Simulation summary

| Crystal | System | Functional | Remark | Result |
|---|---|---|---|---|
| Ni(111) with a terrace Cl coverage of 1.2 nm⁻² | etch step *Ni + *Cl → NiCl(g) (the Ni is an adatom, and takes Cl from the terrace), simulation cell with a 0.83 nm² cross-section parallel to the surface | RPBE//r2SCAN+rVV10 | not checked against measurements; a higher saddle may lie on the way | barrier height 0.21 eV; barrier for the reverse step, starting from the adsorbed products 0.18 eV |
| a-Si:H with 10 at.% H (H₁₂Si₁₀₈ model) | reaction Si-H + HCl → Si-Cl + H2 of one molecule with one Si-H bond, at one representative 1.5 Å bond, attacked Si with bond lengths Si–H 1.50 Å and Si–Si 2.33, 2.35 and 2.48 Å, leaving H bonded to 1 Si | r2SCAN on r2SCAN+rVV10 geometries | barely checked against measurements; a learned potential made the glass; probably about 0.2 eV too low, to judge by coupled cluster on molecules | activation energy E_a from the lowest-energy pre-reaction state at the bond 0.30 eV |
| clean monoclinic WO₃(001) surface | etch step SOCl2(g) → 2 Cl (each on 1 W) + SO (on 1 O) (SOCl2 breaking its S-Cl bond), simulation cell with a 1.08 nm² cross-section parallel to the surface | rev-vdW-DF2//r2SCAN+rVV10 | not checked against measurements | activation energy E_a, referenced to the adsorbed state 0.56 eV; transition-state energy relative to the separated reactants 0.04 eV; backward reaction barrier 0.48 eV; overall activation barrier (maximum energy increase from any state to a subsequent one) 0.56 eV |
| clean Re(0001) | reaction SiH2Cl2 → SiH2Cl* + Cl* (dissociative adsorption), cell cross-section 1.05 nm² parallel to the surface | RPBE//r2SCAN+rVV10 | r2SCAN+rVV10 missed its lab check on barriers; a lower path may exist | E_a (relative to the adsorbed state) 0.36 eV; transition-state energy relative to the separated reactants -1.20 eV; backward reaction barrier 0.81 eV |